DFT results

Q: What does DFT-PBEsol give for ordered Al0.75Ga0.25Te (I-42m)?
A: The ΔHf is -0.11 eV atom⁻¹.